Simulation summary

crystal, space group, system, functional, remark, log10 of the vacancies per host atom needed to trap half of the He (100 °C), log10 of the vacancies per host atom needed to trap half of the He (400 °C), log10 of the vacancies per host atom needed to trap half of the He (800 °C)
gold dialuminide (AuAl2), Fm-3m, helium trapped by the aluminum vacancy, r²SCAN+rVV10 on rescaled r²SCAN geometries, not checked against measurements; a site further from the vacancy may bind it more, -1.6, -1.4, -1.4
Ti2AlC, P6_3/mmc, helium trapped by the aluminum vacancy, RPBE on rescaled r²SCAN geometries, not checked against measurements, -24.6, -14.0, -9.1